{"compound": "ordered Si0.125Ge0.875", "space_group": "No. 38", "system": "arsenic replacing germanium (AsGe) (site 2 of 5), on 1 of 28 sublattice sites", "method": "vdW-DF-cx", "remark": "doubtful: it includes the strain energy of another functional's geometry", "substitution energy E_sub [eV]": 0.47}
{"compound": "Mg-Au-Pb-Sn compound MgAu2PbSn2", "space_group": "No. 160", "system": "indium replacing lead (InPb), on 1 of 4 sublattice sites", "method": "PET-OMat-S (machine-learned potential)", "substitution energy E_sub [eV]": -0.18}
{"compound": "Al6Sb5As", "space_group": "No. 6", "system": "tellurium replacing antimony (TeSb) (site 2 of 5), on 1 of 10 sublattice sites", "method": "PET-OMat-S (machine-learned potential)", "substitution energy E_sub [eV]": -0.05}
{"compound": "MnNiTi2O6 (manganese nickel titanium oxide)", "space_group": "No. 146", "system": "copper replacing nickel (CuNi), on 1 of 4 sublattice sites", "method": "r²SCAN", "substitution energy E_sub [eV]": 1.30}